When Pd₃ScCa₂ (P4/mmm) is calculated with PBEsol, the bulk modulus B is 74 GPa. When the point defect Mn_{Ni} in In₂NiY (Cmcm) (1-in-8 replacement) is calculated with r²SCAN, the electronic density of states near the Fermi level (within about 0.4 eV) is 0.447 states/eV per atom, the spin polarization around the Fermi energy is -7.65 %, the total magnetization of the cell is 3.35 μB and the largest local magnetic moment (spin contribution) is 3.892 μB. When In₂ScN₃ (Immm) is calculated with SCAN+rVV10, the computed VBM–CBM gap is 1.24 eV. When a sheet of VOBr2 (Immm) (3 layers) is calculated with rVV10, the cleavage energy E_cl is 0.34 J/m². When Ga substituting for Ti in AlB2-type TiB2 (P6/mmm) (1 in 8) is calculated with PBEsol, the electronic density of states near the Fermi level (within about 0.4 eV) is 0.146 states/eV per atom. When HgTeCl (P-1) is calculated with evGW0@r2SCAN, the computed VBM–CBM gap is 1.54 eV. We ran HSE06 on the point defect Pb_{Ti} (site 1 of 2) in MoNbTi₆C₄ (R3m) (1-in-12 replacement) and found that its electronic density of states near the Fermi level (within about 0.4 eV) is 0.464 states/eV per atom. We ran PBEsol on the point defect Nb_{Ta} in Al₅Ir₄Ta (P4/mmm) (1-in-4 replacement) and found that its electronic density of states near the Fermi level (within about 0.4 eV) is 0.277 states/eV per atom. When Al₂Si₂O₇(010) surface (C2/m) (8.1 Å thick film) is calculated with LDA, the surface energy γ is 1.79 J/m². When SnGe₂(100) surface (I4̄m2) (8.4 Å thick hydrogen-passivated film) is calculated with r²SCAN, the IP is 4.51 eV. When PbAgSeF(100) surface (P4/nmm) (6.1 Å thick film) is calculated with HSE06, the IP is 4.71 eV. We ran HISS+SOC on AuLiC₂(112̄0) surface (P6̄m2) (9.4 Å thick film) and found that its E_vac − E_CBM is 4.53 eV. When VAgSrTe₃(100) surface (P2₁/m) (7.6 Å thick film) is calculated with r²SCAN, the largest local magnetic moment (spin contribution) is 2.312 μB, the electronic density of states near the Fermi level (within about 0.2 eV) is 0.324 states/eV per atom and the spin polarization around the Fermi energy is 93.59 %. When InGeTe (R-3m) is calculated with HSE06+D3(BJ), the computed maximum gap around the Fermi energy is 0.264 eV and the computed E_LUMO − E_HOMO is 0.264 eV. We ran MACE-MPA-0 (machine-learned potential) on a sheet of Hf3ZrTiSe10 (Cm) (1 layer) (remark: doubtful: it includes the strain energy of another functional's geometry) and found that its formation energy per atom is -1.29 eV atom⁻¹. When PdRb₂Cl₃I (Amm2) is calculated with r²SCAN, the bulk modulus B is 12 GPa. We ran r²SCAN on the point defect Pb_{Ga} in GaMoNbTi (P4mm) (1-in-8 replacement) and found that its electronic density of states near the Fermi level (within about 0.4 eV) is 0.484 states/eV per atom. We ran r²SCAN on Sn₆MgBa₂(101̄0) surface (P3̄m1) (12.0 Å thick film) and found that its average nearest-neighbor distance is 3.106 Å, its vertical distance between the film's topmost and bottommost nuclei is 10.07 Å and its separation of the closest pair of atoms is 2.911 Å. When NiMoB₂(010) surface (P2₁/m) (6.0 Å thick film) is calculated with r2SCAN+rVV10, the electronic density of states near the Fermi level (within about 0.2 eV) is 0.454 states/eV per atom. We ran vdW-DF3-opt1 on a free-standing 2D crystal of Sc₂CF₂ (P3̄m1) (2-layer stack) and found that its cleavage energy E_cl is 0.37 J/m². When Sn substituting for Ta (11-fold site) in α-Ta5Si3 (I4/mcm) (5% Sn) is calculated with HSE06, the electronic density of states near the Fermi level (within about 0.4 eV) is 0.306 states/eV per atom. When a free-standing 2D crystal of PoBiBr (P3m1) (number of layers: 1) is calculated with LDA (remark: doubtful), the IP is 5.78 eV. We ran MACE-MPA-0 (machine-learned potential) on Ta substituting for Hf in HfZrO4 (I41md) (1 in 4) and found that its substitution energy is 2.24 eV. We ran r2SCAN+rVV10 on Al₄NiPtRu₂(110) surface (P4/mmm) (10.6 Å thick film) and found that its surface energy γ is 2.29 J/m². We ran LAK on a neutral Ge vacancy (3-fold site) in a sheet of Ge2O3 (30-atom cell, Ge-rich) (remark: doubtful: it includes the strain energy of another functional's geometry) and found that its formation energy E_f is 4.19 eV. When Ti₄TaC₅(001) surface (I4/m) (4.3 Å thick film) is calculated with r²SCAN, the electronic density of states near the Fermi level (within about 0.2 eV) is 0.317 states/eV per atom. We ran HSE06 on the point defect Ge_{As} in Pd₇MgAs₂Te₂ (I4/mmm) (1-in-4 replacement) and found that its electronic density of states near the Fermi level (within about 0.4 eV) is 0.329 states/eV per atom. We ran HSE06 on Cu₂LiSi(110) surface (Fm3̄m) (4.0 Å thick film) and found that its computed VBM–CBM gap is 0.00 eV. When the (001) face of Ti₃Al (trititanium aluminide) (Pmmn) (10.1 Å thick film) is calculated with r²SCAN, the surface energy γ is 2.21 J/m². When Cs2CuMnI3Cl3 (Fmm2) is calculated with PBEsol, the max. Γ phonon freq. (computed cell) is 337.9 1/cm and the largest local magnetic moment (spin contribution) is 3.901 μB. We ran r2SCAN+D3(BJ) on the neutral point defect V_{Te} (site 2 of 3) in InTe (indium(II) telluride) (C2/m) (36-site supercell, μ_In at the In-rich limit) and found that its formation energy E_f is 1.36 eV. When the neutral point defect Al_{Ge} in Al₄RhYGe₂ (R3̄m) (vs. pure elements, 32 atoms/cell) is calculated with LDA (remark: doubtful: it includes the strain energy of another functional's geometry), the formation energy E_f is 1.36 eV.